First-principles data

Formula; Space group; Theory; Remark; θ_D^el [K]
CdAlSbSe; R3m; PBEsol; -; 231.4
Ga3BNP3; Cm; r2SCAN; -; 569.7
CsSrCaO6I; #146; SevenNet-0 (machine-learned potential); -; 308.1
Ti8ZnSb2; #12; PBEsol; -; 317.1
BaSr4Au2O8; #139; SevenNet-l3i5+D3(BJ) (machine-learned potential); -; 287.6
In4Hf3O12; #1; MACE-MPA-0 (machine-learned potential); -; 412.6
Cs2NaAs; P63/mmc; PBEsol; doubtful: it relaxed to a cell whose proportions differ from the given one's by over 8%; 132.2
ordered MgAl1.5Ga0.5O4; #166; r2SCAN; -; 786.7
CrCo2; #63; r2SCAN; -; 618.6
Ag2In2GeO6; #12; r2SCAN; -; 300.1
Zn6S2SeTe3; #8; PET-OMat-S (machine-learned potential); -; 255.2
ordered In0.8Ga0.2As0.8Sb0.2; #44; SevenNet-l3i5 (machine-learned potential); -; 208.2
Ba3RaF8; Pm-3m; HSE06; -; 262.1
Ti2SnN; #160; PBEsol; -; 480.0
ZnGeSbP; #24; optB88-vdW; -; 287.8
Zr2ZnO; #63; PBEsol; -; 429.1
Ag3PtAu4Al8; #1; PET-OMat-S (machine-learned potential); -; 222.8
CdHg5Se6; #157; Stillinger-Weber (force field); -; 178.0
RhAuGa3; #12; PBEsol; -; 233.1
Nb6TeS; Pm-3; PET-OMAD-S (machine-learned potential); -; 367.9
ordered ScCu2Al0.5Ga2.5; #65; PET-OMat-S (machine-learned potential); -; 382.3
ZnIn2SnN4; Pmm2; GAM; -; 406.0
Ba4PtAg2; #12; PBEsol; -; 137.7
IrCo5Al6; Cmmm; PBEsol; -; 570.2
In3Al2As3Sb2; Imm2; PBEsol; -; 252.5
Pd8AuSn2; #12; PBEsol; -; 258.5
Cu2ZrS3; #12; PBEsol; -; 283.0
RbTlIn2Cl4; P2/m; PBEsol0+SOC; -; 132.4
TiTaMo2; Cmcm; PBEsol; -; 276.0
Sc6Te3S2; C2; PET-OMat-S (machine-learned potential); -; 269.2
LiCuHPS4; #1; PET-OMAD-S (machine-learned potential); -; 308.5
TaVGa; Imma; r2SCAN; -; 426.5